Pd(HSO$_4$)(H$_2$O)$_3$⁺ (aq), square planar, singlet, ligand bound by 1 sulfuryl O, protonated at sulfuryl O; ligand, in any protonation state: sulfate
functional: ωB97M-V/SMD//B3LYP-D4 with no outer waters
IAO-derived charge on the palladium atom: 1.07 e
intrinsic atomic orbital charge on the hydrogen sulfate ligand: -0.68 e
mean net charge per inner-sphere water molecule in the intrinsic atomic orbital basis: 0.20 e
partial charge on the most positive H atom from intrinsic atomic orbital analysis: 0.455 e

molybdenite (molybdenum(IV) sulfide) in P6$_3$/mmc, #194, N–vacancy complex (N$_\text{S}$–Va$_\text{S}$), 2H polytype, at the measured lattice, charge 0, Cs but nearly C3v symmetry, local vibrational mode: the 3rd highest of 3
functional: r2SCAN
remark: may lie within the host's longitudinal optical band
harmonic wavenumber: 497 cm⁻¹
ν̃_harm (¹⁴N → ¹⁵N at the defect's N): 489 cm⁻¹

tetragonal perovskite lead titanium oxide, substitutional Er on the Pb site
functional: r2SCAN
nearest-neighbour Er–O distance, charge state 0: 2.30 angstrom
displacement of Er from the lattice site in charge state 0: 0.23 angstrom

MoC in P-6m2, Mn on Mo's site
functional: optB86b-vdW on r2SCAN geometries
remark: not checked against measurements
heat of solution of manganese (references: bulk Mn and bulk Mo): 0.94 eV